First-principles data

We ran LDA on rock-salt ZnS (space group No. 225) and found that its density of states within about 0.2 eV of the Fermi energy is 0.251 states/eV per atom and its mean carrier speed at the Fermi energy is 3.922 10⁵ m/s.

We ran mBEEF on Mg₂Ir₄InGe₃ (space group No. 115) (remark: doubtful) and found that its density of states within about 0.2 eV of the Fermi energy is 0.297 states/eV per atom.

When WOI₃ (space group No. 12) (constrained to the WOBr₃ lattice) is calculated with r²SCAN+rVV10, the density of states within about 0.2 eV of the Fermi energy is 0.649 states/eV per atom.

We ran PBEsol on Mn₂Ir₂Co₂GaSi (space group No. 115) and found that its density of states within about 0.2 eV of the Fermi energy is 0.365 states/eV per atom, its electron spin polarization in an energy window around E_F is 94.97 %, its highest spin moment of any atom is 3.243 μ_B, its magnetocrystalline anisotropy constant K (K > 0 for an easy axis) is -0.722 MJ/m³ and its element-resolved orbital moment for the most magnetic element is 0.064 μ_B.

When Lu3O (space group P6322) is calculated with r2SCAN, the density of states within about 0.2 eV of the Fermi energy is 0.996 states/eV per atom, the Hill-averaged shear modulus G_H is 48.14 GPa, the Young's modulus E in the Hill approximation is 119.7 GPa, the c11 is 140.6 GPa, the c12 is 55.28 GPa and the c13 is 40.39 GPa.

When AlTi (space group No. 12) is calculated with SG4, the density of states within about 0.2 eV of the Fermi energy is 1.009 states/eV per atom.

We ran LDA on B20 PtAl (space group No. 198) and found that its density of states within about 0.2 eV of the Fermi energy is 0.218 states/eV per atom.

We ran optB88-vdW on NiAs-type NbS (-2.25% strain along [11-20], no Poisson relaxation) and found that its density of states within about 0.2 eV of the Fermi energy is 0.685 states/eV per atom, its mean carrier speed at the Fermi energy is 5.070 10⁵ m/s, its strain energy per atom is 6.181 meV per atom and its uniaxial stress (tension positive) is -5.984 GPa.

When LuNiIn₂ (space group No. 63) ((001)-plane biaxial strain: -1.2%) is calculated with SG4, the density of states within about 0.2 eV of the Fermi energy is 0.430 states/eV per atom.

When BaAg₂As₂ (space group No. 139) (uniaxial strain ε = +1.6% along [001]) is calculated with r2SCAN, the density of states within about 0.2 eV of the Fermi energy is 0.357 states/eV per atom, the strain energy per atom is 0.960 meV per atom and the uniaxial stress (tension positive) is 0.798 GPa.

We ran HSE06 on Nb₃Cr₂Mo₃ (space group No. 71) and found that its density of states within about 0.2 eV of the Fermi energy is 0.429 states/eV per atom.

When Nb₂V₂C₃N (space group No. 166) is calculated with HSE06, the density of states within about 0.2 eV of the Fermi energy is 0.276 states/eV per atom, the Hill-averaged shear modulus G_H is 194.5 GPa, the Young's modulus E in the Hill approximation is 487.8 GPa, the c11 is 598.3 GPa, the c12 is 187.7 GPa and the c13 is 205.8 GPa.